Calculated properties

Within r2SCAN meta-GGA, Zr2Ni in I4/mcm is found to have a bulk resistivity at room temperature of 83.5 μΩ cm.